La₂FeSn (space group R3m)
functional: PBEsol
remark: not the ground state
net moment: 0.21 μB/atom

Zn3Cd3Se2Te4 (space group P3m1)
functional: PBEsol
elastic constant C44: 14.14 GPa
Poisson's ratio (Hill average): 0.341
longitudinal speed of sound in a polycrystal: 3.458 km/s
transverse speed of sound in a polycrystal: 1.698 km/s
elastic Debye temperature: 184.7 K

ordered Mo₂.₅W₀.₅Pt (space group C2/m)
functional: PBEsol
longitudinal speed of sound in a polycrystal: 5.496 km/s
transverse speed of sound in a polycrystal: 2.785 km/s
elastic Debye temperature: 374.3 K

Zr2ZnGa3 (space group R-3m)
functional: r2SCAN
density of states within about 0.2 eV of the Fermi level: 0.479 states/eV per atom
Drude plasma energy (mean over directions): 2.555 eV
Drude plasma energy (in the basal plane): 2.631 eV
Drude plasma energy (along c): 2.396 eV
resistivity times mean free path, ρλ (mean over directions): 24.84 10⁻¹⁶ Ω m²
resistivity times mean free path, ρλ (in the basal plane): 23.83 10⁻¹⁶ Ω m²

Hf₃SnO₈ (space group I4̄2m)
functional: PBEsol
mean electronic relative permittivity: 5.154
long-wavelength refractive index (mean over directions): 2.270
birefringence (extraordinary less ordinary index): -0.100

CuFeI₄ (space group I4̄)
functional: B1WC
remark: not the ground state
largest spin moment on one atom: 3.715 μB

Si₄C₃Ge (space group Pmm2), at 3 GPa
functional: r2SCAN
volume: 12.1 Å³/atom

ZnTiO3 (space group Pnma)
functional: PBEsol
lowest optical phonon at the zone centre (negative if imaginary): -93.96 cm⁻¹
mean electronic relative permittivity: 7.297
long-wavelength refractive index (mean over directions): 2.701